Calculated properties

## non-crystalline Ga-Zn oxide of metal composition Ga:Zn = 5:1, O atom (bonded to 2 Ga and 1 Zn; 2.94 Å from the defect) at an O vacancy (charge +2; the missing O was bonded to 3 Ga; nearest metals Ga at 2.2 Å, Ga at 2.3 Å, Ga at 2.4 Å, Ga at 2.9 Å and Ga at 3.3 Å)
r2SCAN meta-GGA results
remark: such values missed their lab check; a learned potential made the glass
¹⁷O quadrupole coupling C_Q (eQV_zz/h): 5.23 MHz
asymmetry parameter of the nuclear quadrupole interaction: 0.82